| crystal | space group | method | remark | mixing energy relative to MoP and VP in the P-6m2 structure [meV atom⁻¹] |
|---|---|---|---|---|
| rhombohedral VMo2P3 | R32 | vdW-DF-cx | doubtful: it includes the strain energy of another functional's geometry | -7.055 |
| rhombohedral V2MoP3 | R32 | vdW-DF-cx | doubtful: it includes the strain energy of another functional's geometry | -12.23 |